[PBEsol] tetragonal CdHg2S3 [I-4m2, No. 119], neutral missing Hg atom (v(Hg)), supercell of 30 atoms (remark: doubtful): total spin magnetic moment of the cell = 0.487 μ_B, largest single-site spin moment (m_max) = 0.036 μ_B
[r²SCAN+rVV10] In6GaAlN8 [Pm], neutral N vacancy (site 6 of 8), 32-atom cell (remark: doubtful): total spin magnetic moment of the cell = 0.500 μ_B, largest single-site spin moment (m_max) = 0.020 μ_B
[r2SCAN] trigonal Ba3SrNb2O9 [P-3m1, No. 164], Sn replacing Nb (Sn(Nb)), 1 in every 4 substituted: total spin magnetic moment of the cell = 1 μ_B, largest single-site spin moment (m_max) = 0.315 μ_B
[PBEsol] monoclinic Sr2CrNbO6 [C2/m, No. 12], F replacing O (F(O)) (5-fold site), 1 in every 18 substituted (remark: not the ground state): total spin magnetic moment of the cell = 8 μ_B, largest single-site spin moment (m_max) = 2.221 μ_B
[LDA] monoclinic CsKNa2Te2 [C2/m, No. 12], Pb replacing Na (Pb(Na)), 1 in every 8 substituted: total spin magnetic moment of the cell = 1 μ_B, largest single-site spin moment (m_max) = 0.178 μ_B
[mTASK] monoclinic Al8PAs5Sb2 [Pm, No. 6], neutral missing Sb atom (v(Sb)) (site 2 of 2), supercell of 64 atoms: total spin magnetic moment of the cell = 1 μ_B, largest single-site spin moment (m_max) = 0.189 μ_B
[r2SCAN] monoclinic KYSiS4 [P21, No. 4], Hf replacing Y (Hf(Y)), 1 in every 4 substituted: total spin magnetic moment of the cell = 1 μ_B, largest single-site spin moment (m_max) = 0.482 μ_B
[r2SCAN] trigonal CaMg2AsSb [P3m1, No. 156], neutral Mg interstitial (Mg(i)), supercell of 45 atoms: total spin magnetic moment of the cell = 0.000 μ_B, largest single-site spin moment (m_max) = 0.000 μ_B
[HSE06] tetragonal Mg3Cd3Zn2S8 [P-4, No. 81], neutral missing Zn atom (v(Zn)) (site 1 of 2), supercell of 32 atoms: total spin magnetic moment of the cell = 2 μ_B, largest single-site spin moment (m_max) = 0.300 μ_B
[LDA] antiperovskite Ti3InN, Ca replacing In (Ca(In)), 1 in every 8 substituted (remark: doubtful: the moment doesn't fit the electron count, so bands are partly filled on this k-mesh): total spin magnetic moment of the cell = 0.763 μ_B, largest single-site spin moment (m_max) = 0.027 μ_B
[r²SCAN+D3(BJ)] LaYO3 [P-6m2], N substituting for O, 1 in 18: total spin magnetic moment of the cell = 1 μ_B, largest single-site spin moment (m_max) = 0.755 μ_B
[HSE06] hexagonal Al3As2Sb [P63mc, No. 186], Sn replacing As (Sn(As)) (site 1 of 2), 1 in every 16 substituted (remark: doubtful: the k-mesh, or the interpolation on it, may be too coarse): total spin magnetic moment of the cell = 0.000 μ_B, largest single-site spin moment (m_max) = 0.000 μ_B
[PBEsol] tetragonal MgAl2Se4 [P-42m, No. 111], neutral Al-on-Mg antisite (Al(Mg)), supercell of 28 atoms (remark: doubtful): total spin magnetic moment of the cell = 0.391 μ_B, largest single-site spin moment (m_max) = 0.007 μ_B
[r²SCAN+rVV10] gamma-GaSe [R3m], Ta substituting for Se (site 1 of 2), 7.14% Ta: total spin magnetic moment of the cell = 1 μ_B, largest single-site spin moment (m_max) = 0.780 μ_B
[TASK] rhombohedral Pb2ZrTiO6 [R3m, No. 160], Au replacing Pb (Au(Pb)) (site 2 of 2), 1 in every 8 substituted: total spin magnetic moment of the cell = 1 μ_B, largest single-site spin moment (m_max) = 0.452 μ_B
[PBEsol] rhombohedral BaSrSe2O8 [R-3, No. 148], N replacing O (N(O)) (4-fold site), doped with 12.5% nitrogen: total spin magnetic moment of the cell = 1 μ_B, largest single-site spin moment (m_max) = 0.580 μ_B
[PBEsol] Ra2MgSb2 [Ibam], Ge substituting for Sb, 1 in 12 (remark: doubtful: it relaxed to a cell whose proportions differ from the given one's by over 8%): total spin magnetic moment of the cell = 1 μ_B, largest single-site spin moment (m_max) = 0.247 μ_B
[r²SCAN+D3(BJ)-ATM] rhombohedral ScGaO3 [R3, No. 146], Sn replacing Sc (Sn(Sc)) (site 1 of 2), 1 in every 8 substituted: total spin magnetic moment of the cell = 1 μ_B, largest single-site spin moment (m_max) = 0.181 μ_B
[r²SCAN+rVV10] triclinic H2CuFe2As2O10 [P-1, No. 2], P replacing As (P(As)), 1 in every 4 substituted (remark: not the ground state): total spin magnetic moment of the cell = 22 μ_B, largest single-site spin moment (m_max) = 4.041 μ_B
[r²SCAN+rVV10] tetragonal GeSiO4 [I-4, No. 82], In replacing Si (In(Si)), doped with 20% indium: total spin magnetic moment of the cell = 1 μ_B, largest single-site spin moment (m_max) = 0.163 μ_B
[PBEsol+SOC] Na2LiScCl6 [R3], Sr substituting for Na (site 2 of 2), 1 in 6: total spin magnetic moment of the cell = 1 μ_B, largest single-site spin moment (m_max) = 0.364 μ_B, maximum on-site orbital magnetic moment (absolute value) = 0.067 μ_B
[vdW-DF-cx] Ba4AgAuO6 [Cmcm], P substituting for O (site 3 of 3), 1 in 12 (remark: doubtful): total spin magnetic moment of the cell = 0.500 μ_B, largest single-site spin moment (m_max) = 0.318 μ_B
[optPBE-vdW] SrCaAl4O8 [Imm2], N substituting for O (site 1 of 3), 1 in 24: total spin magnetic moment of the cell = 1 μ_B, largest single-site spin moment (m_max) = 0.521 μ_B
[PBEsol] Y2Si2O7 [P21/m], Cr substituting for Si (site 2 of 2), 1 in 8: total spin magnetic moment of the cell = 2 μ_B
[r²SCAN+D3(BJ)] rhombohedral KNa2ScI6 [R3, No. 146], neutral missing Na atom (v(Na)) (site 1 of 2), supercell of 30 atoms: total spin magnetic moment of the cell = 1 μ_B, largest single-site spin moment (m_max) = 0.171 μ_B
[LDA] monoclinic ScSb3Se6 [Cm, No. 8], neutral missing Sb atom (v(Sb)) (site 1 of 3), supercell of 30 atoms (remark: doubtful): total spin magnetic moment of the cell = 0.010 μ_B, largest single-site spin moment (m_max) = 0.001 μ_B
[MS0] zinc-blende BeSe [F-43m, No. 216], Rh replacing Be (Rh(Be)), 1 in every 27 substituted: total spin magnetic moment of the cell = 3.001 μ_B, largest single-site spin moment (m_max) = 1.704 μ_B
[v2-sregTM] monoclinic Ba5B4O10F2 [C2/c, No. 15], Be replacing B (Be(B)) (site 2 of 2), 1 in every 8 substituted: total spin magnetic moment of the cell = 1.036 μ_B, largest single-site spin moment (m_max) = 0.416 μ_B
[r²SCAN+rVV10] SnAu2F8, Hg replacing Au (Hg(Au)) in a sheet, 1 in every 6 substituted: total spin magnetic moment of the cell = 1 μ_B, largest single-site spin moment (m_max) = 0.362 μ_B
[MS-B86bl] hexagonal WMo3Se8 [P-6m2, No. 187], P replacing Se (P(Se)) (site 3 of 4), doped with 12.5% phosphorus (remark: doubtful): total spin magnetic moment of the cell = 0.487 μ_B, largest single-site spin moment (m_max) = 0.200 μ_B
[r²SCAN+rVV10] monoclinic Zn5S2Se3 [Cm, No. 8], Fe replacing Zn (Fe(Zn)) (site 3 of 3), 1 in every 15 substituted: total spin magnetic moment of the cell = 4 μ_B, largest single-site spin moment (m_max) = 3.377 μ_B
[PBEsol] orthorhombic RbBaBr3 [Pmmn, No. 59], Ca replacing Rb (Ca(Rb)), 1 in every 6 substituted: total spin magnetic moment of the cell = 1 μ_B, largest single-site spin moment (m_max) = 0.067 μ_B